Computed values

According to r2SCAN on r2SCAN+rVV10 geometries, an Al atom (in C4H10Al; bonded to 2 C, and to 2 N of the surface) of reacted AlEt3 (split into C4H10Al (on Al and N) and C2H5 (on Al)) on bare AlN(10-10) surface (adsorbed at a surface density of 1.08 × 10¹⁴ per cm²) (remark: other products may be lower) has a Bader effective charge of aluminum in the ground state of 2.32 e, a final-state Bader charge of Al, including the core-hole charge of 2.33 e and a Bader electrons gained by the adsorbate upon core-hole creation (overestimates the charge transfer) of 0.42.